Compound  Space group  Functional  InSnBi–InSnSb mixing energy (F-43m endmembers as reference) [meV per atom]
In2Sn2BiSb  P-4m2, #115  PET-OMat-S (machine-learned potential)  5.527